Simulation summary

compound; space group; case; theory; result
LiInO2; R-3m; -1.5% [0001] uniaxial strain; HSE06@PBE; computed Eg^dir 4.063 eV
TaNb2C3; P-3m1; -0.8% isotropic strain within the (0001) plane; MACE-MPA-0 (machine-learned potential); volume per atom 11.3 Å3/atom